{"formula": "W", "sg": "Im-3m", "case": "ordered alloy with vanadium at a site fraction x = 1/16 on the tungsten sublattice, charge-neutral W15V cell with Pm-3m symmetry", "xc": "RPBE", "average cell edge a reduced to the host unit cell [Å]": 3.185}